{"compound": "a-HfO2 (6.7 OH/nm²)", "system": "tetrakis(dimethylamido)hafnium adsorbed on a full inhibitor layer of butanoic acid (bound by nPrCOOH + OH* → C4H7O2* + H2O; 5.0 per nm²), 10 Pa gas pressure, 1.19 nm² cell", "method": "transition-state theory on r²SCAN+rVV10", "remark": "not checked against measurements; one patch of a glass that a learned potential made; with estimated vibrations", "log10 of the equilibrium fractional coverage by the intact molecule, ignoring reactions (250 °C)": -9.4}
{"compound": "bare (0001) face of ruthenium", "system": "reaction Hf(MeCp)2Me2 → HfC7H10* + C6H7* + CH3* (in which further bonds part too; Hf(MeCp)2Me2 = dimethylbis(methylcyclopentadienyl)hafnium), 10 Pa gas pressure, 1.57 nm² cell", "method": "transition-state theory on rev-vdW-DF2//r²SCAN+rVV10", "remark": "this method missed its lab check on sticking probabilities; a higher saddle may lie on the way; a lower path may exist; other bonds change too; the saddle may be that of another motion", "log10 of the reverse rate constant in s⁻¹ (250 °C)": -1.2, "log10 of the reaction probability per collision (250 °C)": 0.0}
{"compound": "bare (100) face of TiN", "system": "reaction GaCl3 → GaCl2* + Cl* at a full inhibitor layer of aniline (bound by aniline → C6H6N* + ½ H2; 4.5 per nm²), less one molecule per cell,, 10 Pa gas pressure, 1.78 nm² cell", "method": "transition-state theory on rev-vdW-DF2//r²SCAN+rVV10", "remark": "not checked against measurements; from a constrained structure, not a true saddle; no saddle was found; with estimated vibrations", "log10 of the net rate per site in s⁻¹, ignoring competing reactions (150 °C)": 4.3, "log10 of the net rate per site in s⁻¹, ignoring competing reactions (250 °C)": 4.2, "log10 of the net rate per site in s⁻¹, ignoring competing reactions (350 °C)": 4.2}
{"compound": "methylated amorphous SiO2 (a model of SiOCH), with 2.8 Si-CH3 and 1.4 OH per nm², carrying the product of O-H* + CoCp2 → O-Co(C5H5)* + CpH", "system": "reaction Co(C5H5)* + H2 → CoH* + CpH, 1.45 nm² surface unit cell", "method": "r²SCAN+rVV10", "remark": "not checked against measurements; a spin crossing wasn't calculated; one patch of a glass that a learned potential made; the precursor's own reaction is doubtful; the slab may have a lower form", "activation barrier (from the adsorbed state) [eV]": 0.72, "transition-state energy (relative to the separated reactants) [eV]": 0.39}
{"compound": "bare (110) face of tungsten", "system": "HfCl4 adsorbed on a full inhibitor layer of aniline (bound by aniline → C6H6N* + ½ H2; 2.7 per nm²), less one molecule per cell,, 1.48 nm² surface unit cell", "method": "rev-vdW-DF2//r²SCAN+rVV10", "remark": "not checked against measurements", "molecular adsorption energy (negative if bound) [eV]": -2.31}
{"compound": "bare (111) face of copper", "system": "reaction Hf(NMe2)4 → C8H23HfN4* + H* (by C-H scission; Hf(NMe2)4 = tetrakis(dimethylamido)hafnium) at a full inhibitor layer of 1,3-diisopropylimidazol-2-ylidene (bound by IiPr → IiPr*; 1.3 per nm²), less one molecule per cell,, 10 Pa gas pressure, 1.48 nm² cell", "method": "transition-state theory on optB88-vdW//r²SCAN+rVV10", "remark": "not checked against measurements; an unconfirmed saddle; assumes that the H is carried off; no path to this product was searched; with estimated vibrations", "log10 of the net rate per site in s⁻¹, ignoring competing reactions (150 °C)": 0.6, "log10 of the net rate per site in s⁻¹, ignoring competing reactions (250 °C)": -0.5, "log10 of the net rate per site in s⁻¹, ignoring competing reactions (350 °C)": -1.3}
{"compound": "bare (110) face of molybdenum", "system": "reaction [C7H15F3NSi]* + MoCl5 → Cl* + [C7H15F3NSi]MoCl4* at a full inhibitor layer of (dimethylamino)dimethyl(3,3,3-trifluoropropyl)silane (bound by SiMe2(C2H4CF3)(NMe2) → SiC7H15NF3* + ½ H2; 2.0 per nm²), 10 Pa gas pressure, 1.54 nm² cell", "method": "transition-state theory on optB88-vdW//r²SCAN+rVV10", "remark": "not checked against measurements; from a constrained structure, not a true saddle; the adsorbed precursor is ionized, so this holds only at about one per cell; the top may be a constrained point on the way into the layer; with estimated vibrations", "Arrhenius activation energy of the reaction from the adsorbed state (400 °C) [eV]": 0.66, "log10 of the rate constant of the reaction from the adsorbed state in s⁻¹ (400 °C)": 7.3}